Simulation summary

- fluorinated monoclinic HfO2(001), with 7.6 bridging F per nm², surface Hf atom (bonded to 4 O and 2 F, and to F of the adsorbate; 0.9 Å below the adsorbate-free surface's top heavy atom) beside intact adsorbed MoF6, coverage 0.95 per nm²: r²SCAN on r²SCAN+rVV10 geometries (remark: one of several forms of this termination; the surface is metastable, as it has a lower form; partly dissociated, with a bond stretched by over 18%; at best metastable, as a reacted form is lower) Bader charge of Hf (ground state) 2.70 e, Bader charge of Hf (with the core hole, counting its charge) 2.89 e
- Ru(0001) surface with a 1/4 ML p(2×2) oxygen adlayer in hcp hollow sites, surface Ru atom (bonded to 9 Ru, and to Cl and Si of the adsorbate; 1.2 Å below the adsorbate-free surface's top heavy atom) beside the adsorbed product of the step Si2Cl6 → SiCl3* + SiCl3* (SiCl3 = trichlorosilyl), surface coverage 0.99 nm⁻²: r²SCAN+rVV10 (remark: the product may have lower forms) shortest bond length Ru-Ru 2.57 Å, longest bond length Ru-Ru 2.78 Å, bond length Ru-Cl (to the adsorbate) 2.67 Å, bond length Ru-Si (to the adsorbate) 2.95 Å
- tetragonal SrTiO3 in I4/mcm, Al on Ti's site next to interstitial H, charge 0, C1 but nearly Cs symmetry: HSE06 at r²SCAN's lattice (remark: the perfect host has unstable modes in r2SCAN) bond length H-O (at the defect) 0.964 Å, distance H···O (to the nearest acceptor that the defect's H faces) 1.93 Å, mean distance from Al to 6 O neighbours (for the defect's Al) 1.924 Å
- amorphous Ga-Zn oxide (Ga:Zn = 1:2), Ga atom (neighbours O at 1.80, 1.86 and 1.89 Å; H at 1.61 Å; nearest metal Zn at 2.52 Å; 1.61 Å from the defect) at an O vacancy holding one H (charge +1; as H on metal; the missing O was bonded to 2 Ga and 1 Zn; nearest metals Ga at 2.1 Å, Zn at 2.3 Å, Ga at 2.4 Å, Ga at 3.0 Å and Zn at 3.2 Å): LAK on r²SCAN geometries (remark: such values missed their lab check; a learned potential made the glass; includes a lasting rearrangement of the glass) quadrupole coupling C_Q of ⁷¹Ga 19.5 MHz, field-gradient asymmetry η 0.70
- Si–O bond cleavage in SiF3-OSiH3 (a cluster model of SiO2) by H3PO4 together with H3O⁺ in aqueous solution, 3 more waters included explicitly, 1 mol dm⁻³ etchant with its components already associated, proceeds associatively: r²SCAN-D4/SMD//B3LYP-D4 (remark: this method missed its lab check; rough, as its top isn't a saddle) Gibbs energy barrier at 25 °C (largest rise from the reactants or any minimum reached first) 56.7 kJ/mol, log10 of the Eyring rate per bond in s⁻¹ (25 °C, 1 mol/L of preassociated etchant) 2.9
- α-AlF3(01-12) plus one AlF3 unit, reaction Al(CH3CN)2* + 3 F* → AlF3(CH3CN)2(g) at the added Al atom (originally bonded to 5 F), lateral cell area of 1.92 nm²: HSE06-D3(BJ)//r²SCAN+rVV10 (remark: not checked against measurements; a state may be metastable) desorption energy of the etch product 3.74 eV
- hydroxylated (0001) slab of wurtzite ZnO (bridging OH: 5.6 nm⁻²), surface O atom (bonded to H and Zn; accepting an H bond from N, accepting an H bond from O; 0.6 Å above the adsorbate-free surface's top heavy atom; one of 2 alike) beside intact adsorbed NH3, surface coverage 0.92 nm⁻²: HSE06 ΔSCF on r²SCAN+rVV10 geometries (remark: the slab has an unscreened polarization field; the slab's own field lowers the top's lines by roughly 0.2 eV against the substrate's; a bond of the surface opens) core-level O 1s binding energy (from the vacuum level of the adsorbate-free surface, calibrated to one measured line) 533.79 eV, core-level O 1s binding-energy shift (relative to the substrate's own line) 0.68 eV
- one Br atom on free-standing monolayer h-BN with a four-atom hole (one N and its three neighbours), atom at the site where it lands: RPBE-D3(0) on r²SCAN+rVV10 geometries (remark: bonds of the sheet break open) net spin moment 1 μB, size of the largest atomic moment that opposes the main one (in its PAW sphere) 0.45 μB, size of the largest atomic moment (in its PAW sphere) 0.46 μB
- zincblende InP in No. 216, In-on-P antisite defect (In(P)), total magnetic moment 0 μB for q = +4 and 1 μB for q = +3: r²SCAN (remark: one charge is never the lowest (negative U); one vibration describes it poorly; one charge would lose its carrier to a band; such values missed their lab check) effective phonon energy (charge +4, along the +4/+3 configuration coordinate) 10 meV, Huang Rhys factor (charge +3, from the geometry of charge +4) 99, effective phonon energy (charge +3, along the +4/+3 configuration coordinate) 5 meV
- monoclinic ZrO2 in P21/c, Al on Zr's site next to N on O's site, charge -1, spin 1/2, on the O site with 3 Zr at a mean 2.09 Å, about C1 symmetry, nucleus: Zr with 6 O at 2.04 to 2.29 Å and 1 N at 2.20 Å, 2.2 Å from the atom with the most spin: r²SCAN on HSE06 geometries (remark: this charge is never the stable one; the isotropic part lacks core polarization; in a test radical the isotropic part was over 25% off the all-electron value) axial ⁹¹Zr hyperfine coupling b (A∥ = a + 2b) -1.13 MHz
- one Re atom on free-standing monolayer 1H-TaS2 with O in place of one S of the upper face: r²SCAN+rVV10 on rev-vdW-DF2 geometries (remark: this method missed its lab check; noisy, as this method makes the sheet falsely magnetic) binding energy (at its deepest site, against the free atom, positive if bound) 6.35 eV, energy relative to the free atom (at the transition state for passing through) -2.57 eV, energy relative to an adatom on the pristine sheet (at its deepest site) -0.80 eV, energy relative to an adatom on the pristine sheet (at the transition state for passing through) 2.98 eV
- gaseous BMe2(hfac), name: (hexafluoroacetylacetonato)dimethylborane: binary-encounter-Bethe (BEB) theory on Hartree-Fock orbitals with an ωB97M-V threshold (remark: not checked against measurements) total electron-impact ionization cross section at 10 eV 0.0182 Å², total electron-impact ionization cross section at 12 eV 0.253 Å², total electron-impact ionization cross section at 15 eV 1.05 Å², total electron-impact ionization cross section at 20 eV 3.85 Å², total electron-impact ionization cross section at 30 eV 10.4 Å², total electron-impact ionization cross section at 50 eV 17.8 Å²
- AlH(CH3) adsorbed on Al-terminated γ-TiAl(110) precovered with 17.5 Al per nm², simulation cell of 1.37 nm² in the surface plane: optB88-vdW//rev-vdW-DF2 (remark: the same calculation in rev-vdW-DF2 missed its lab check on clean surfaces) formation energy (against Al(s) and CH4(g)) 0.09 eV, change in adsorption energy from the clean surface (positive if weaker) 0.49 eV
- clean Ta(110), ordered monolayer of the amine C10H6F17N (R-NH2 → RNH2*, R = 1H,1H,2H,2H-perfluorodecyl): optB88-vdW on rev-vdW-DF2 geometries (remark: not checked against measurements; a small difference, which magnifies errors) reaction energy per added molecule (on going from 2.61 to 3.26 per nm², negative if favourable) -1.8 eV, reaction energy per added molecule (on going from 3.26 to 3.72 per nm², negative if favourable) -2.7 eV
- aqueous [Ir(C2H3N3)(H2O)5]³⁺, octahedral, singlet, ligand bound by 1 ring N, protonated at ring N; ligand, in any protonation state: 1,2,4-triazole: B3LYP-D4/C-PCM with no outer waters O-H bond length of the most positive H 0.976 Å, zero-point energy 509.1 kJ/mol, coordination number of Ir 6
- the gas-phase ion-pair formation e⁻ + Cr(C2H4)(CO)4 → Cr(CO)4⁻ + C2H4⁺ + e⁻: PBE0-D3(BJ)//ωB97X-D3(BJ) (remark: not checked against measurements) thermochemical threshold energy at 0 K 9.88 eV
- 4H-SiC, C-on-Si antisite defect next to a Sc substitutional on Si (C(Si)–Sc(Si)), 4H polytype, charge 0, spin 1/2, on the hexagonal site of Si and the quasi-cubic site of Si, about Cs symmetry, nucleus: Sc with 4 C at 2.10 to 2.23 Å, part of the defect, 3.0 Å from the atom with the most spin: HSE (remark: transition-metal guests' couplings missed their lab check) isotropic ⁴⁵Sc hyperfine coupling a 2.99 MHz, axial ⁴⁵Sc hyperfine coupling b (A∥ = a + 2b) 1.55 MHz
- a-InGaZnO (In:Ga:Zn = 10:1:1), O atom (of those within 4 Å) whose 1s level changes most at an O vacancy (charge +2): r²SCAN with a full core hole (remark: such values missed their lab check; a learned potential made the glass; some sites aren't minima in HSE06; some sites include a lasting rearrangement of the glass) shift of the onset of the O K-edge absorption (relative to the same atom without the defect, highest of 33 sites) 0.36 eV, scatter (1σ) of the shift of the onset of the O K-edge absorption (over 33 sites) 0.37 eV, shift of the onset of the O K-edge absorption (relative to the same atom without the defect, mean over the 3 sites where it's bonded to 2 In, 1 Ga and 1 Zn) -0.14 eV, shift of the onset of the O K-edge absorption (relative to the same atom without the defect, mean over the 6 sites where it's bonded to 3 In) -0.27 eV, shift of the onset of the O K-edge absorption (relative to the same atom without the defect, mean over the 8 sites where it's bonded to 3 In and 1 Zn) -0.12 eV, shift of the onset of the O K-edge absorption (relative to the same atom without the defect, mean over the 10 sites where it's bonded to 4 In) -0.11 eV
- amorphous SiO2 with 4.1 Si-CH3 per nm², band of the rock of CH3 bonded to Si (mixed with the motion of the slab's own bonds; the higher in wavenumber of 2 such; 10 modes per cell), 1.5 nm² cell: GGA-PBEsol (remark: not checked against measurements; one small patch, and a learned potential made the glass; less sure, as it couples to atoms that were held) infrared intensity (per cell, field normal to the surface) 150 km/mol
- amorphous In-Ga-Zn oxide (In:Ga:Zn = 1:3:6), Zn atom (bonded to 4 O; 3.42 Å from the defect) (the lower in shift of 2 such) at an O vacancy with one H 2.5 Å away (charge -1; as H on metal; the missing O was bonded to 1 Ga and 2 Zn; the metals nearest to the vacant site are Zn at 1.3 Å, Ga at 1.7 Å, Ga at 2.8 Å, Zn at 2.9 Å and Zn at 3.4 Å): r²SCAN (remark: not checked against measurements; a learned potential made the glass; metals trap two of the electrons, and in HSE06 such forms are almost never as stable as charge +1; without the cell's charged background, about 0.2 eV higher per unit of positive charge; with the core hole its sign may differ) initial-state Zn 1s binding-energy shift (relative to its element's mean in the defect-free film) -0.06 eV, initial-state Zn 1s binding-energy shift (relative to the same atom without the defect) 0.14 eV
- amorphous GaZnO_x (Ga/Zn = 5/1), O atom (bonded to 2 Ga and 1 Zn; 2.89 Å from the defect) at interstitial H (charge -1; as H on metal; nearest metals Ga at 1.7 Å, Zn at 1.7 Å, Ga at 3.0 Å, Ga at 3.1 Å and Ga at 3.2 Å): LAK on r²SCAN geometries (remark: such values missed their lab check; a learned potential made the glass; usually not the lowest form at this charge; includes a lasting rearrangement of the glass) quadrupole coupling C_Q of ¹⁷O 4.78 MHz
- the aqueous equilibrium [Cd(C3H4N2)(H2O)5]²⁺ + C3H4N2 ⇌ [Cd(C3H4N2)2(H2O)4]²⁺ + H2O, ligand, in any protonation state: imidazole: r²SCAN-D4/SMD//B3LYP-D4 with no outer waters (remark: the same calculation in ωB97M-V/SMD missed its lab check; the method's mean absolute error on like measurements is 10.1 log units) log10 of the binding constant at 25 °C 2.4
- reaction Rh(acac)(cod)(g) + 1/2 CH3OH(g) → Rh(s) + cod(g) + Hacac(g) + 1/2 HCHO(g), Hacac: acetylacetone (enol), acac: acetylacetonate, cod: 1,5-cyclooctadiene: r²SCAN+rVV10//rev-vdW-DF2 (remark: this method missed its lab check, putting depositions too far uphill) electronic reaction energy 0.74 eV, reaction free energy with each gas at 1 bar (200 °C) -0.28 eV, reaction free energy with each gas at 1 bar (300 °C) -0.48 eV, reaction free energy with each gas at 1 bar (400 °C) -0.66 eV
- IrCl3 on Ir(111) with 9.7 preadsorbed O atoms per nm², simulation cell of 1.03 nm² in the surface plane: rev-vdW-DF2 (remark: this method missed its lab check on clean surfaces; the layer rearranges into a higher form than its reference, and a lower one may exist; the search may have missed a lower arrangement of the layer) adsorption energy (negative if bound) -2.75 eV